Simulation summary

When Ba2Sb (space group I4/mmm) is calculated with the RPA on formation and cohesion (on PBEsol's orbitals), the formation energy from exact exchange plus RPA correlation (EXX+RPA) is -1.02 eV atom⁻¹ and the cohesive energy in the random-phase approximation is 3.09 eV atom⁻¹.

We ran the RPA on formation and cohesion (on PBEsol's orbitals) on Pd1 Rh1 Si1 (space group Pnma) and found that its formation energy from exact exchange plus RPA correlation (EXX+RPA) is -0.70 eV atom⁻¹ and its cohesive energy in the random-phase approximation is 5.13 eV atom⁻¹.